Crystal; Symmetry; System; Method; Ir isomer shift δ (vs. Ir metal) [mm/s]
La-Y-Ir compound LaYIr4; F-43m, cubic; 193Ir Mössbauer spectroscopy; DFT-r2SCAN; 1.05
BiHfIrO6 (bismuth hafnium iridium oxide); P-31c, trigonal; 193Ir Mössbauer spectroscopy; DFT-r2SCAN; -0.36
Li4SnIrO6 (lithium tin iridium oxide); C2, monoclinic; 193Ir Mössbauer spectroscopy; DFT-r2SCAN; -0.99
Na4IrO4; I4/m; 193Ir Mössbauer spectrum; DFT-r2SCAN; 1.80
MgIrPd2B; P4/mmm; 193Ir Mössbauer spectrum; DFT-r2SCAN; -0.77
La-Ir-Cu compound La8IrCu2; C2/m, monoclinic; 193Ir Mössbauer spectroscopy; DFT-r2SCAN; 3.80
Zr-Fe-Ir compound Zr2FeIr; P4/mmm, tetragonal; 193Ir Mössbauer spectroscopy; DFT-r2SCAN; 1.58
La8RuRhIr2; P2/m; 193Ir Mössbauer spectrum; DFT-r2SCAN; 3.66
Nb-Ir-Zn compound NbIr2Zn; I4/mmm, tetragonal; 193Ir Mössbauer spectroscopy; DFT-r2SCAN; 0.40
double perovskite Sr2NiIrO6; P2_1/c, monoclinic; 193Ir Mössbauer spectroscopy; DFT-r2SCAN; 0.72
Rh6IrGa; P4/mmm; 193Ir Mössbauer spectrum; DFT-r2SCAN; 0.74
Mg8Ir2Bi3; Cmmm; 193Ir Mössbauer spectrum; DFT-r2SCAN; 0.49
Ce-Ir-Be compound Ce2Ir3Be; R-3m, rhombohedral; 193Ir Mössbauer spectroscopy; DFT-r2SCAN; 1.10
Ba-Sr-Ir compound BaSrIr; P2_1/m, monoclinic; 193Ir Mössbauer spectroscopy; r2SCAN+rVV10; 2.39
Ti3NiIr2ZnAl2; Amm2; 193Ir Mössbauer spectrum; DFT-r2SCAN; 1.54
Fe6Rh5Ir; Immm; 193Ir Mössbauer spectrum; DFT-r2SCAN; 0.15